DFT results

compound & case & functional & remark & binding energy of the solute–V_Ti pair at neighbouring sites (positive = bound) [eV] & vacancy-hop activation energy relative to Ti self-diffusion (migration barrier difference minus binding energy) [eV] \\
\hline
substitutional Sb on the Ti site in amorphous Ti$_{38}$B$_{25}$N$_{37}$ & unweighted average over sites & RPBE on r²SCAN geometries & not checked against measurements; a learned potential made the glass; some hops differ from the host atom's; sites were chosen for an easy hop of the host's atom & 0.59 & -0.92 \\
substitutional Pt on the Ti site in amorphous TiSi & unweighted average over sites & PBEsol on r²SCAN geometries & not checked against measurements; a learned potential made the glass; some hops differ from the host atom's; sites were chosen for an easy hop of the host's atom & 0.11 & -0.32 \\
substitutional P on the Ti site in amorphous Ti$_{35}$Al$_{15}$N$_{50}$ & unweighted average over sites & DFT-r2SCAN & not checked against measurements; a learned potential made the glass; some hops don't start from their lowest state; some hops differ from the host atom's; only 2 sites gave a value; sites were chosen for an easy hop of the host's atom & 0.04 & -0.16 \\
substitutional Re on the Ti site in amorphous TiSi & unweighted average over sites & PBEsol on r²SCAN geometries & not checked against measurements; a learned potential made the glass; some hops differ from the host atom's; sites were chosen for an easy hop of the host's atom & -0.24 & 0.54 \\